{"compound": "amorphous HfO2 with 6.7 OH per nm²", "system": "reaction C5H9O2* + H2O → tBuCOOH + OH* at a full inhibitor layer of pivalic acid (bound by tBuCOOH + OH* → C5H9O2* + H2O; 3.3 per nm²), 1.19 nm² cell, gas at 10 Pa", "method": "transition-state theory on r2SCAN+rVV10", "remark": "this method missed its lab check on layers' densities and losses; a higher saddle may lie on the way; includes a rearrangement of the surface; one patch of a glass that a learned potential made", "Arrhenius activation energy of the reaction from the adsorbed state (250 °C) [eV]": 0.99, "log10 of the prefactor of the reaction from the adsorbed state in s⁻¹ (250 °C)": 12.5, "log10 of the rate constant of the reaction from the adsorbed state in s⁻¹ (250 °C)": 3.0}
{"compound": "bare Cu(111)", "system": "reaction HfCp2Me2 → HfC11H13* + CH3* (HfCp2Me2 = bis(cyclopentadienyl)dimethylhafnium) at a full inhibitor layer of acetylacetone (enol) (bound by Hacac → C5H7O2* + ½ H2; 2.7 per nm²), less one molecule per cell,, 1.48 nm² cell, gas at 10 Pa", "method": "transition-state theory on rev-vdW-DF2//r2SCAN+rVV10", "remark": "not checked against measurements; a lower path may exist; from a constrained structure, not a true saddle; the inhibitors move aside, over an unknown barrier; with estimated vibrations", "Arrhenius activation energy of the reaction from the adsorbed state (250 °C) [eV]": 1.04, "log10 of the rate constant of the reaction from the adsorbed state in s⁻¹ (250 °C)": 2.1, "log10 of the reverse rate constant in s⁻¹ (250 °C)": 7.4, "log10 of the forward rate per site in s⁻¹, ignoring the reverse reaction (250 °C)": -4.8}